Simulation summary

Calculations on rock-salt LaS (space group Fm-3m) with r2SCAN+rVV10 yield a mean onsite force constant of the lanthanum atoms of 109 N/m and a mean onsite force constant of the sulfur atoms of 115 N/m.